DFT results

formula & space group & method & result \\
\hline
Na2MgGeCl6 & R3 & HSE & theoretical band gap 4.69 eV \\
HfCuZn4 & P4/mmm & r²SCAN & states at the Fermi level 0.34 per eV per atom \\
tetragonal WAl & No. 129 & r²SCAN & mean Bader charge (W) -1.10 e; mean Bader charge (Al) 1.10 e \\
orthorhombic PbYCuSe$_2$S & No. 63 & r²SCAN & hole mass (along a) 1.2 m_e; hole mass (along b) 1.7 m_e; hole mass (along c) 4.3 m_e \\
monoclinic Na$_2$(SH)Br & No. 11 & r²SCAN & mean Bader charge (Na) 0.87 e; mean Bader charge (H) -0.11 e; mean Bader charge (S) -0.76 e; mean Bader charge (Br) -0.87 e \\
hexagonal BaAl & No. 194 & r2SCAN+rVV10 & resistivity times mean free path along worst axis 108 ×10⁻¹⁶ Ω m² \\
trigonal Gd$_2$SiBr$_2$ & No. 164 & r2SCAN+rVV10 & Neel temperature 20 K; mean field temperature 37 K; Curie Weiss temperature -68 K; magnon bandwidth 3.9 meV; fastest magnon speed 2.0 km/s; slowest magnon speed 0.66 km/s \\
tetragonal Mg$_2$PdIn$_2$ & No. 141 & r²SCAN & resistivity times mean free path along worst axis 11.3 ×10⁻¹⁶ Ω m² \\